Compound & Theory & Shortest Si(adsorbate)–Si(surface) bond length [Å] & r(C–H) within the adsorbate [Å] & r(C–Si) within the adsorbate [Å] & r(Si–H) within the adsorbate [Å] \\
\hline
SiH2CH3 adsorbed on Si-terminated tetragonal MoSi2(112) & rev-vdW-DF2 & 2.35 & 1.10 & 1.88 & 1.50 \\